Simulation summary

formula	case	theory	remark	R_O-N [Å]	highest local vibrational mode frequency of the defect (harmonic, frozen host) [cm⁻¹]	Bader partial charge on that oxygen [e]	Bader partial charge on that nitrogen [e]
one N atom replacing one O atom in amorphous Ga-Zn oxide (Ga:Zn atomic ratio 5:1)	charge +1, as N bonded to an O, with O bonded to Ga at 1.92 Å, Ga at 1.99 Å, and N bonded to Ga at 1.95 Å, Ga at 1.98 Å, Ga at 2.18 Å	r2SCAN	a learned potential made the glass	1.528	778	-0.94	-0.90